Computed values

| compound | space group | method | remark | enthalpy of mixing ΔH_mix from the I4/mmm end members Au3Ag and Au3Li [meV atom⁻¹] |
|---|---|---|---|---|
| AgAu6Li | Cmmm | WC | doubtful: it includes the strain energy of another functional's geometry | 3.355 |